First-principles data

At the PBEsol level, the (1 0 0) surface of ordered Sc₀.₆In₀.₄N (space group C2/m, #12) (18.6 Å film) shows an electron affinity of 3.6 eV.
At the HSE06@PBE level, an isolated sheet of ZrSn₂S₆ (space group C2/m, #12) (2 layers) shows a theoretical smallest direct gap of 2.297 eV.